{"compound": "ScTa5Ru6", "space_group": "Cmmm, #65", "method": "r2SCAN", "average partial charge on scandium by Bader partitioning [e]": 1.54, "average partial charge on tantalum by Bader partitioning [e]": 1.18, "average partial charge on ruthenium by Bader partitioning [e]": -1.24}
{"compound": "TlP4N7", "space_group": "Pmn21, #31", "method": "r2SCAN", "Tl 6s orbital occupancy per atom": 2.0, "normalized first moment of the occupied Tl 6s projected density of states about the VBM [eV]": -2.87, "Tl 6p orbital occupancy per atom": 0.6, "normalized first moment of the occupied Tl 6p projected density of states about the VBM [eV]": -3.13, "P 3p orbital occupancy per atom": 1.5, "normalized first moment of the occupied P 3p projected density of states about the VBM [eV]": -7.50}
{"compound": "Mn3Cr2Nb(PO4)6", "space_group": "P1", "method": "r²SCAN+U", "m_e* [mₑ]": 7.10}
{"compound": "NiPtTeO6", "space_group": "P42nm, #102", "method": "r²SCAN+U", "bulk/shear modulus ratio": 2.62, "longitudinal speed of sound [km/s]": 6.28, "v_t [km/s]": 3.16, "average sound velocity [km/s]": 3.54, "Debye temp. [K]": 476, "minimum lattice thermal conductivity [W/(m K)]": 1.4}